Calculated properties

| formula | method | remark | energy change of the surface reaction, each species adsorbed on its own [eV] |
|---|---|---|---|
| surface dissociation step C₂H₂(ad) → 2 CH(ad) on NiAl(110), Al/Ni termination | optB88-vdW//rev-vdW-DF2 | not checked against measurements | 0.50 |